PBE predicts that the (110) surface plane of CsCl-type AlCo (4.0 Å thick) has a surface energy σ of 2.26 J m-2.

LDA gives a sheet of BiSb5Te9 (Cm) (1 layer) a hole conductivity effective mass (directional harmonic mean) of 0.673 m_e.

RPBE gives the (110) surface plane of HgSr (No. 221) (5.7 Å thick) a surface energy σ of 0.67 J m-2.

LDA predicts that a 2D sheet of BiSb3S3Te3 (No. 8) (number of layers: 1) (remark: doubtful) has a hole conductivity effective mass (directional harmonic mean) of 0.502 m_e.